With LDA, we obtain for an AbA-CaC-AbA-stacked MoSe2/WSe2/WSe2 heterotrilayer (bottom layer first) (anion positions in capital letters, lowest plane first, strained to remove the lattice mismatch) (remark: not checked against measurements) a VBM relative to the vacuum level above of -5.164 eV and an EC − E_vac,top of -4.123 eV.

Calculations on the band of the Si-H stretch of SiH bonded to three Si (one mode per cell) at the reacting site after the step SiH4(g) → SiH3* + H* (at two bonded surface atoms (bare Si and bare Si)) on otherwise H-covered Si(110) (1.3 nm² cell) with rev-vdW-DF2 (remark: the product may have lower forms) yield an ω_harm of 2064 cm^-1.

With r²SCAN+rVV10 on rescaled rev-vdW-DF2 geometries, we obtain for Sb in place of one Si atom 1.5 Å below the Si-terminated CoSi2(111) surface (remark: the same calculation in rev-vdW-DF2 missed its lab check on pure metals; the thin clean slab is slightly more stable with its upper planes slid; metastable, as the impurity lies lower away from the site) a substitution energy of Sb for Si (Sb referenced to gas-phase SbH3 minus 3/2 H2, Si to solid Si) of 0.39 eV and an energy of segregation from the corresponding site 6.1 Å deep to this site (negative if favorable) of 0.01 eV.

With r²SCAN+rVV10, we obtain for Hf0.5Zr0.5O2 (Pca2₁) ((001) film with εxx = εyy = +2% in the film plane, one Hf16Zr16O64 SQS supercell, all polar units switched together via the tetragonal phase) (remark: not checked against measurements; the tetragonal structure is no minimum here, so the path may pass by others) a ferroelectric switching barrier of 61.0 meV per formula unit and a Psp (half the switching charge along c) of 46.0 μC/cm2.

With rev-vdW-DF2, we obtain for CuO[MeC(NMe)2] on the Cu(111) surface (Me-amd: N,N'-dimethylacetamidinate) a d(Cu–O) in the adsorbate of 1.83 Å.

Calculations on the reaction Al(C2H5)2I* → Al(C2H5)2* + I* on Al-terminated Al3Ta(110) with optB88-vdW//rev-vdW-DF2 (remark: the same calculation in rev-vdW-DF2 missed its lab check) yield a forward activation barrier from the adsorbed reactant of 0.28 eV and a TS energy vs. gas-phase reactant of -1.49 eV.

With r2SCAN, we obtain for lithium- and titanium-codoped wurtzite GaN, with 2.08% and 4.17% of cation sites occupied, respectively (unstressed, disorder represented by a single Ga45Ti2LiN48 quasirandom cell) (remark: the same calculation in r2SCAN+rVV10 missed its lab check) an in-plane optical dielectric constant (perpendicular to c) of 5.52 and an εzz^∞ (z ∥ c) of 5.71.

With rev-vdW-DF2, we obtain for the CH3C(CH3)N* + O* → CH3C(CH2)N* + OH* step on the (0001) surface of Co (remark: not checked against measurements) a reaction energy with each species adsorbed separately of 0.24 eV.

Calculations on (001)-oriented polar orthorhombic Hf0.5Zr0.5O2 (space group Pca2_1) between short-circuited (110)-oriented molybdenum electrodes (8 cation planes thick, ordered alloy, bcc Mo strained to fit the film, abrupt single-domain model, polarization counted from cubic fluorite, with Nb in place of all the outermost cations and 1/2 O added for each outermost cation at its top interface, polarized away from the top interface, planes counted from the interface that the polarization points away from) with r²SCAN+rVV10 (remark: not checked against measurements) yield a Fermi-level density of states of cation layer 1 of 0.25 per eV per cation, a Fermi-level density of states of cation layer 2 of 0.0092 per eV per cation, a Fermi-level density of states of cation layer 3 of 0.00051 per eV per cation, a Fermi-level density of states of cation layer 4 of 3.7e-05 per eV per cation, a Fermi-level density of states of cation layer 5 of 4.5e-05 per eV per cation and a Fermi-level density of states of cation layer 6 of 0.00060 per eV per cation.

With binary-encounter-Bethe (BEB) theory on Hartree-Fock orbitals with an ωB97M-V threshold, we obtain for gaseous RuO2H (name: hydridodioxoruthenium) (remark: not checked against measurements; Hartree-Fock's electronic state may differ from DFT's) a maximum total electron ionization cross section σ_max of 7.01 Å² and an energy of the electron-impact ionisation cross-section maximum of 96 eV.

Calculations on the Ge(GeH3)(SiH3)(OH)-SiH3 + CH3C(O)OOH reaction in water (Ge-Si bond oxidation, cluster model of SiGe) (microsolvated by 3 additional H2O, c(etchant) = 1 mol/L, oxidation in multiple steps) with r²SCAN-D4/SMD//B3LYP-D4 (remark: this method missed its lab check; ωB97M-V's barriers for Ge and SiGe are far above those from measured etch rates) yield a Gibbs energy of activation at 25 °C taken as the largest increase from the reactants or any preceding minimum of 70.7 kJ mol⁻¹ and a per-bond log10 TST rate (rate in s⁻¹) for 1 M etchant at T = 25 °C of 0.4.

With a collision-limit estimate on PBE0-D3(BJ), we obtain for the gas-phase reaction SnCl2 → SnCl + Cl (remark: not checked against measurements; spin-orbit coupling is treated only roughly) a log10 k∞ (s⁻¹), upper bound, 200 °C of -26.1, a log10 k∞ (s⁻¹), upper bound, 300 °C of -18.8 and a log10 k∞ (s⁻¹), upper bound, 400 °C of -13.7.

Calculations on the reaction Ru(PhEt)(Et-chd·H)* + H2 → RuH(PhEt)(Et-chd·H)* + H* (with that H on an atom that held the fragment) on methylated amorphous SiO2 (a model of SiOCH), with 2.8 Si-CH3 and 1.4 OH per nm², carrying the product of O-H* + Ru(PhEt)(Et-chd) → O-Ru(PhEt)(Et-chd·H)* (1.45 nm² cell) with rev-vdW-DF2//r²SCAN+rVV10 (remark: not checked against measurements; a lower path may exist; one patch of a glass that a learned potential made; the slab may have a lower form) yield a surface reaction barrier starting from the adsorbed state of 1.15 eV and an apparent barrier (transition state vs. separated reactants) of 1.08 eV.

With HSE06, we obtain for the ruthenium interstitial in monoclinic ZrO2 in P21/c, no. 14 (remark: a lower state may be missing; less sure for a partly filled d or f shell; the host's gap may be too narrow; this method missed its lab check) an ε(0/1+) − Ev of 3.77 eV, an Ec − ε(0/1+) of 1.49 eV, an ε(2-/0) − Ev of 4.66 eV and an Ec − ε(2-/0) of 0.61 eV.

Calculations on a neutral Ar atom interacting with a neutral Cd atom in vacuum (lowest-energy spin-unrestricted solution found) with scalar-relativistic LDA (remark: the basis may hold a barely bound electron too tightly; unlike r2SCAN's) yield a N↑ − N↓ at 0.45 Å separation of 2.

With r²SCAN+rVV10//rev-vdW-DF2, we obtain for the reaction Rh(acac)(CO)2* + O* → Rh(CH3C(O)CHC(CH2)O)(CO)2* + OH* on Rh(211) (acac: acetylacetonate) (remark: this method puts whole depositions too far uphill; the slab's lower magnetic state isn't used) a reaction energy with each species adsorbed separately of -0.54 eV.

Calculations on the IrCl3* + Si* → IrCl2* + SiCl* step on the (111) surface of Ir with harmonic transition-state theory on r²SCAN+rVV10//rev-vdW-DF2 (remark: the same calculation in rev-vdW-DF2 missed its lab check on barriers; the barrier may be too low, as DFT didn't follow the whole path; a lower minimum lies just before the saddle) yield a lg(kf/s⁻¹) at 200 °C, site-normalised, unit coverages of 12.1, a lg(kf/s⁻¹) at 300 °C, site-normalised, unit coverages of 12.2 and a lg(kf/s⁻¹) at 400 °C, site-normalised, unit coverages of 12.2.

Calculations on magnesium- and hafnium-codoped wurtzite AlN, with 8.33% and 8.33% of cation sites occupied, respectively ((0001) film, εxx = εyy = 0%, single SQS cell (Al40Mg4Hf4N48), single ferroelectric domain) with r²SCAN+rVV10 (remark: this method missed its lab check) yield a piezoelectric strain coefficient d33,f of a clamped thin film, normal to the film plane of 6.26 pm/V.

With PBE0-D3(BJ), we obtain for gaseous SnF4(PMe3) a minimum Sn-F distance from the central atom to a ligand of 1.897 Å, a maximum centre–ligand Sn–F bond distance of 1.933 Å, an interatomic distance between the central tin atom and the phosphorus atom of the ligand of 2.578 Å, an intrinsic atomic orbital (IAO) charge of the central Sn atom of 1.96 e and a Bader charge of the central Sn atom of 2.56 e.

Calculations on gold incorporated on the zinc sublattice in ZnO (charge 0, spin 1/2, about Cs symmetry, nucleus: O with 4 Zn at 1.98 to 2.00 Å, 3.02 Å from the atom with the most spin) with HSE06 yield a ¹⁷O Fermi contact term of -20.8 MHz, an anisotropic ¹⁷O hyperfine coupling constant b (A∥ = a + 2b) of -5.29 MHz, an e²qQ/h for ¹⁷O of 0.80 MHz, an electric field gradient asymmetry parameter of 0.24, a net unpaired spin inside the atomic Voronoi polyhedron of 0.035 electrons and a local s-channel spin population (PAW-sphere projection) of 0.003 electrons.

With ωB97X-D3(BJ), we obtain for gaseous AlF2Cl⁻ (doublet, anion of: chlorodifluoroaluminium) a harmonic wavenumber of normal mode 1 of 6 in order of increasing frequency of 165 cm^-1, a harmonic wavenumber of normal mode 2 of 6 in order of increasing frequency of 203 cm^-1, a harmonic wavenumber of normal mode 3 of 6 in order of increasing frequency of 279 cm^-1, a harmonic wavenumber of normal mode 4 of 6 in order of increasing frequency of 413 cm^-1, a harmonic wavenumber of normal mode 5 of 6 in order of increasing frequency of 678 cm^-1 and a harmonic wavenumber of normal mode 6 of 6 in order of increasing frequency of 755 cm^-1.

With r2SCAN, we obtain for the silicon-carbon pair (Si_Al–C_Al) in sapphire (Al2O3) (charge 0, C3 symmetry, local vibrational mode: the only one) (remark: its lab check passed, but had no case like this) a harmonic vibrational frequency shift on substituting ¹³C for the defect's ¹²C of -28.3 cm^-1.

With CCSD(T)//ωB97X-D3(BJ), we obtain for the reaction ZnCl2(C2H4)(g) + e⁻ → ZnCl(C2H4)⁺(g) + Cl⁻(g) + e⁻ (remark: not checked against measurements) a thermodynamic threshold (T = 0 K) of 7.54 eV.

Calculations on a neutral Y atom interacting with a neutral La atom in vacuum (vs. Ecm, classical scattering on the repulsive part of V(r), lowest state found) with scalar-relativistic CCSD(T) (remark: not checked against measurements; a point of its curve is missing) yield a momentum transfer cross-section σmt at a collision energy of 3000 eV of 1.02 Å².